Calculated properties

Pt3CoCu6Al2 [No. 8] was studied in DFT (r2SCAN), where its density of states within about 0.4 eV of the Fermi level equals 0.311 states/eV per atom, its spin polarisation near the Fermi level equals -10.62 % and its largest spin moment on one atom equals 1.940 μB.

Measurements on unstrained TaPd3 (TiAl3 type (DO22), I4/mmm) find a = 3.89 Å. D022 TaPd3 (-0.5% biaxial strain in the (110) plane) was studied in DFT (r2SCAN), where its lattice constant a equals 3.899 Å, its lattice constant c equals 7.974 Å, its density equals 13.70 g/cm³, its mean distance to the nearest neighbour equals 2.745 Å, its shortest distance from Pd to its first shell of neighbours equals 2.745 Å and its longest distance from Pd to its first shell of neighbours equals 2.789 Å.